First-principles data

PBE0-D3(BJ)/SMD//B3LYP-D4 gives the aqueous oxidation of the Si-Si bond of Si(SiH3)F2-SiH3 (a cluster model of silicon) by H2O2 with H3O⁺ (3 extra explicit H2O, preassociated etchant at 1 mol/L, multistep oxidation) (remark: this method missed its lab check) a Gibbs free energy of the reactant complex relative to the separated reactants at 25 °C of 24.9 kJ mol⁻¹, a G(adduct intermediate) − G(separated reactants) at 25 °C of 49.9 kJ mol⁻¹, a Gibbs energy at 25 °C of the second activated complex (formation of Si–O, scission of Si–Si and O–O, transfer of hydrogen) taking the separated reactants as zero of 71.3 kJ mol⁻¹ and a Gibbs free energy of the product complex relative to the separated reactants at 25 °C of -511.0 kJ mol⁻¹.